Within PBE, a (11-20) slab of rhombohedral Al1 In1 O3 (space group No. 161) (5.2 Å thick film) is found to have a calculated VBM–CBM gap of 1.52 eV.
Within PBE, Ta5Nb2C7 (space group C2/m) is found to have a near-Fermi-level density of states (DOS, window half-width ≈ 0.4 eV) of 0.327 states/eV per atom.
Within PBEsol, a neutral Os interstitial in tetragonal Cs1 O6 Os2 (space group No. 141) (36-atom cell, chemical potentials of the pure elements) is found to have an energy of formation of 3.86 eV.
Within rSCAN, a (11-20) slab of trigonal Al2 As1 P1 (space group No. 156) (5.9 Å thick film) (remark: doubtful: it includes the strain energy of another functional's geometry) is found to have a surface energy σ of 0.89 J/m2.
The (11-20) surface of AgAl (space group P-6m2) (8.9 Å film) was studied in PBEsol, where its calculated VBM–CBM gap equals 0.00 eV.
Within MACE-MPA-0 (machine-learned potential), a (100) slab of tetragonal Fe1 Ge4 Mn1 (space group No. 97) (11.9 Å thick film) is found to have a surface energy σ of 1.11 J/m2.
Within PBEsol, a (0001) slab of rhombohedral Ge1 Si1 (space group No. 166) (19.2 Å thick hydrogen-passivated film) is found to have an ionization potential of 4.48 eV.
Within PBEsol, a neutral In vacancy in orthorhombic Ga1 In1 N2 (space group No. 26) (supercell of 32 atoms) is found to have a total spin magnetic moment of the cell of 3 Bohr magnetons and a maximum local spin moment of 0.425 Bohr magnetons.
AlIn2Ga2P3As2 (space group Cm) was studied in PET-OMat-S (machine-learned potential), where its K0 equals 63 GPa.
A neutral Y vacancy in hexagonal B2 Co3 Y1 (space group No. 191) (supercell of 36 atoms) was studied in PBE, where its average outward movement of the atoms coordinating the defect site equals -0.019 Å and its maximum atomic displacement in the host lattice equals 0.313 Å.
Within PET-MAD-S 1.6 (machine-learned potential), a neutral Sn-on-Hf antisite (14-fold site) in Hf10CuSn7 (space group P-31m) (36-atom cell, from the pure elements) is found to have an energy of formation of 1.58 eV.
Within PBEsol, a (010) slab of monoclinic HZO (space group No. 11) (7.1 Å thick film) is found to have a calculated direct gap Eg,dir of 3.581 eV.